First-principles data

Within DFT (LDA), KNaIn2I2Br2 in P2/m is found to have a formation energy of -1.33 eV per atom.